1. zirconium(IV) carbide (ZrC) (Fm-3m), interstitial F diffusion, stable configuration: substitutional F on the C sublattice plus the ejected C atom: RPBE on rescaled r2SCAN geometries (remark: not checked against measurements; reaching this path from the most stable site may cost more) migration barrier for 3D diffusion without ZPE correction 3.27 eV, migration energy E_m for three-dimensional diffusion including r2SCAN ZPE 3.29 eV
2. disilicon dinitride oxide (Si2N2O) (Cmc2_1), F dopant on an O site, μ_tot(q = +1) = 0 μB, μ_tot(q = 0) = 1 μB: DD-r2SCAN (remark: one charge is never the lowest (negative U); one vibration describes it poorly; such barriers missed their lab check, and real ones can be far lower) classical barrier for hole capture at charge state 0 (configuration-coordinate diagram) 1.90 eV
3. alpha-aluminum(III) oxide (R-3c), Tc dopant on an Al site, lowest-energy structure taken separately for each charge: HSE06 (remark: the supercell may bias an open shell's anisotropy; not checked against measurements) rate of change of the formation energy with equibiaxial tensile strain in (001), charge -1, Fermi level at the top of the valence band -311 meV/%, linear coefficient of E_f(ε) for uniaxial stress in the [100] direction, ε > 0 in tension, charge state -1, ε_F at the VBM -109 meV/%
4. the reaction CH3OH* → CH3O* + H* on Ru(0001) precovered with 2.9 PF3 per nm², 1.02 nm² cell: rev-vdW-DF2 (remark: this method missed its lab check on clean surfaces' barriers) transition-state energy relative to the adsorbed reactant 0.91 eV, E_a,rev (from separately adsorbed products) 1.45 eV, change in transition-state energy from the clean surface, with both energies relative to the gas 0.01 eV
5. reaction Cu(iPr-amd)* + H* → Cu* + HiPr-amd* on Al/Cu-terminated θ-CuAl2(101), HiPr-amd: N,N'-diisopropylacetamidine, iPr-amd: N,N'-diisopropylacetamidinate: harmonic transition-state theory on r2SCAN+rVV10//rev-vdW-DF2 (remark: the same calculation in rev-vdW-DF2 missed its lab check on barriers) log10 of the forward rate constant in site⁻¹ s⁻¹ at 200 °C and unit coverages -3.4, log10 of the forward rate constant in site⁻¹ s⁻¹ at 300 °C and unit coverages -0.4, log10 of the forward rate constant in site⁻¹ s⁻¹ at 400 °C and unit coverages 1.7, log10 of the reverse reaction rate per site in s⁻¹ at unit coverages and 300 °C 4.5
6. amorphous In-Ga-Zn oxide (In:Ga:Zn = 1:3:2), O atom (of a hydroxyl; neighbours In at 2.09 Å (which has 5 O), In at 2.16 Å (6 O); H at 0.986 Å; 0.99 Å from the defect) at interstitial H (charge +1; as a hydroxyl; nearest metals Ga at 2.4 Å, In at 2.5 Å, In at 2.5 Å, Zn at 2.7 Å and Ga at 2.9 Å), 1 eV broadening, energy scale calibrated to ZnO's measured peak: r2SCAN with half a core hole (remark: such values missed their lab check; a learned potential made the glass) O K-edge absorption onset at a cross section of 0.25 Mb 532.66 eV, O K-edge absorption centroid position in the 528–548 eV window 539.96 eV, oxygen K-edge absorption peak energy (1st of 3 peaks) 534.3 eV, O K-edge XAS peak position (peak 2 of 3) 540.1 eV, O K-edge XAS peak energy E_peak (3rd of 3) 545.1 eV
7. free-standing Hf0.5Zr0.5O2 slab (parent phase: non-polar orthorhombic Pbcn, orientation: (111), cation layers: 5), indices based on a 4.9 × 5.7 × 5.2 Å unit cell, alternating Hf/Zr layers, 2 substitution(s) of 2 F for one O per 48 Å² on each side: one-shot HSE06 on r2SCAN+rVV10 orbitals and geometries (remark: not checked against measurements; the k-mesh can miss a band edge) depth of the bulk conduction band minimum below the higher of the two surface vacuum levels 3.52 eV, E_vac − E_CBM(bulk) at the face with the lower vacuum level 3.45 eV
8. aqueous [Ca(C4H5O6)(H2O)7]⁺, square antiprismatic, singlet, ligand bound by 1 carboxyl O, protonated at alcohol O ×2 and carboxyl O; ligand, in any protonation state: L-tartrate: B3LYP-D4/C-PCM with 12 explicit outer waters average Ca–O bond distance for coordinated carboxy groups 2.420 angstrom, d_avg(Ca–OH₂) 2.515 angstrom, number of solute–outer water hydrogen bonds with the solute as donor 12, count of accepted hydrogen bonds from outer-sphere water 6
9. amorphous Ga2O3, Ga atom (with a share of the trapped electrons; neighbours O at 1.88, 1.90, 2.06 and 2.08 Å; nearest metal Ga at 2.41 Å; 3.46 Å from the defect) at interstitial H (charge -1; as a hydroxyl; nearest metals Ga at 2.4 Å, Ga at 2.6 Å, Ga at 2.6 Å, Ga at 2.7 Å and Ga at 2.8 Å): r2SCAN ΔSCF (remark: not checked against measurements; a learned potential made the glass; metals trap two of the electrons; includes a lasting rearrangement of the glass; without the cell's charged background, about 0.2 eV higher per unit of positive charge) Ga 2p binding energy relative to the average for gallium in the defect-free film -0.69 eV
10. reaction SiH3CH3* → CH3* + SiH3* on Si-terminated IrSi(011) (axes b < a < c) precovered with 7.6 Si per nm², lateral cell area: 1.57 nm²: harmonic transition-state theory on RPBE//rev-vdW-DF2 (remark: the surface itself rearranges) log10 of the reverse reaction rate per site in s⁻¹ at unit coverages and 300 °C -9.5, log10 of the fraction of gas-phase collisions with the surface that lead to reaction at 300 °C -20.1
11. ZnO(10-10) (wurtzite, clean surface), surface Zn atom (bonded to 3 O, and to C of the adsorbate; 0.3 Å above the adsorbate-free surface's top heavy atom) beside the adsorbed product of the step InMe3 → InMe2* + Me*, 0.75 nm⁻² coverage: r2SCAN on r2SCAN+rVV10 geometries (remark: the product may have lower forms) Q_Bader of Zn (ground state) 1.08 e, Bader atomic charge q(Zn) in the core-hole final state, hole charge counted 1.66 e
12. H_i near the SiO2/4H-SiC(11-20) interface, 4.3 Å into the amorphous SiO2 from interface 1, bonded to 1 O at charge +1, bonded to 1 Si at charge -1, Fermi level at the VBM of 4H-SiC, against H2 molecules: HSE06 (remark: one site in one model; not converged with the cell's size; not checked against measurements) formation energy for a defect charge of +1 -0.91 eV
13. monoclinic hafnium(IV) oxide, complex of a Sr dopant on a Hf site and a W dopant on a Hf site, lowest-energy structure taken separately for each charge: r2SCAN (remark: the supercell may bias an open shell's anisotropy; not checked against measurements) lowest diagonal component of the elastic dipole tensor in its principal axes, for charge state -2 and a Fermi level at the valence band edge (positive if it swells the crystal) 11.8 eV, intermediate principal value of the elastic dipole tensor (positive = expansive) for charge state -2, Fermi level at the VBM 13.3 eV, P_1 in the -2 charge state for E_F = E_v (elastic dipole principal values ordered P_1 ≥ P_2 ≥ P_3, positive for dilatation of the crystal) 24.0 eV
14. [Sr(C4H4O6)(OH)(H2O)5]- in aqueous media, distorted pentagonal bipyramidal, singlet, ligand bound by 1 carboxyl O, protonated at alcohol O ×2; ligand, in any protonation state: L-tartrate: B3LYP-D4/C-PCM with no outer waters strontium–carboxyl oxygen bond length 2.533 angstrom, bond distance between strontium and the hydroxyl oxygen 2.455 angstrom, minimum Sr–O(H2O) bond distance 2.577 angstrom, max. strontium–water bond length r(Sr–O_w) 2.772 angstrom
15. wurtzite gallium mononitride, complex of a Ge dopant on a Ga site and a N interstitial, μ_tot(q = +1) = 1 μB, μ_tot(q = 0) = 0 μB: HISS + one-dimensional multiphonon theory with HSE06 coupling (remark: other routes probably dominate; such values missed their lab check badly, and real capture can be far faster) σ_n (direct multiphonon, 300 K, q = +1) 2.2e-20 cm²
16. rearranged bare C54-TiSi2(001) carrying 5.1 adsorbed S per nm², reaction H2S(g) → S(surface) + H2(g), A = 1.57 nm² per surface cell: rev-vdW-DF2//r2SCAN+rVV10 (remark: not checked against measurements; a rebuilt layer, which a real surface needn't reach) integral reaction energy at this coverage, averaged from zero coverage -1.96 eV
17. bare TiN(100) surface, Cl atom (bonded to Mo) of intact adsorbed MoOCl4, 0.86 nm⁻² coverage: RPBE ΔSCF on r2SCAN+rVV10 geometries (remark: not checked against measurements; partly dissociated, with a bond stretched by over 18%; may be in another magnetic state; a charge-transfer final state, so the main line may lie higher) Cl 2p3/2 binding energy shift relative to Cl bonded to Mo in gas-phase MoOCl4 (work function of the adsorbate-free surface added) -5.81 eV
18. IrCp(CO)2 adsorbed on Ir(111) precovered with 5.6 NH per nm², 1.61 nm² cell: rev-vdW-DF2 (remark: this method missed its lab check on clean surfaces; the layer rearranges into a lower form than its reference; an adsorbate's ring lies on the surface, and has nearly left its metal; the layer has a lower arrangement that the search missed; the search may have missed a lower arrangement of the layer; it binds differently on the clean surface) change in adsorption energy relative to the clean surface (positive = weaker binding) 1.11 eV
19. (101) face of alpha-cristobalite SiO2 with 2.4 O-bound trimethylsilyl groups and 2.4 OH groups per square nanometre, O atom (in a molecule with no bond to the surface; bonded to C and Si; one of 3 alike) of intact adsorbed SiPh(OMe)3, 0.61 nm⁻² coverage: PBEsol ΔSCF on r2SCAN+rVV10 geometries (remark: not checked against measurements; one of several forms of this termination) core-level O 1s binding-energy shift (relative to O bonded to C and Si in gaseous SiPh(OMe)3) -0.41 eV
20. c-boron nitride, complex of a C dopant on a B site and a N monovacancy, charge +1, spin 1/2, about C3v symmetry, nucleus: B with 3 N at 1.52 to 1.54 Å, 2.75 Å from the atom with the most spin, mean of 3 alike: DD-PBE0 on HSE06 geometries ¹¹B Fermi contact term A_iso 31.8 MHz, b(¹¹B) (A∥ = a + 2b) 5.04 MHz, nuclear quadrupole coupling constant of ¹¹B 1.83 MHz, Voronoi spin population of the atom 0.072 electrons
21. intermediate in the aqueous oxidation of the Si-H bond of SiH2(SiH3)-H (a cluster model of silicon) by H2O2 with F⁻, 3 further explicit waters, etchant at 1 mol/L, its parts already together, multistep oxidation; at this point: adduct: B3LYP-D4/C-PCM length of the Si–H bond to the leaving group 1.548 angstrom, length of the new Si-F bond 2.089 angstrom, angle θ between the newly formed bond and the bond to the leaving group (LG) 179 deg
22. elemental silicon (Si) (Fd-3m), Bi_Si at the perfect screw dislocation, Burgers vector 1/2⟨110⟩, line along ⟨110⟩, core structure: glide set, reconstructed with a double period, one defect per 15.4 Å of line: HSE06 on r2SCAN geometries (remark: not checked against measurements) thermodynamically stable defect charge state at the core, midgap Fermi level 1 e, lowest-formation-energy charge state in the bulk crystal, E_F at midgap 1 e, +1/0 charge-state transition energy at the dislocation core, referenced to the bulk valence band edge 0.80 eV, 0/-1 charge-state transition energy at the dislocation core, referenced to the bulk valence band edge 0.92 eV
23. aqueous conversion of [Ni(NH3)(H2O)5]³⁺ (octahedral, doublet) to [Ni(NH3)(H2O)5]³⁺ (octahedral, quartet): r2SCAN-D4/SMD//B3LYP-D4 with no outer waters (remark: not checked against measurements) ΔG° at 25 °C 70.2 kJ/mol
24. clean anatase-TiO2(101) slab, F atom (in C4F6; bonded to C, and to Ti of the surface; F-C 1.38 Å, F-surface Ti 2.46 Å) of reacted hexafluorobutadiene (rearranged), 0.86 nm⁻² coverage: HSE06 ΔSCF on r2SCAN+rVV10 geometries (remark: not checked against measurements; other products may be lower) F 1s binding energy shift with respect to the F–C (1.31 Å) F of the free C4F6 molecule -1.33 eV